DFT results

La3InSn4 (Fmm2) | r2SCAN | unscreened plasma frequency 1.70 eV | Fermi velocity vF (rms) 4.15 ×10⁵ m/s | ρ0 × λ 74.9 ×10⁻¹⁶ Ω m² | min. plasma freq. 1.40 eV | max. plasma freq. 1.93 eV | product of resistivity and electron mean free path along the most favourable axis 62.6 ×10⁻¹⁶ Ω m²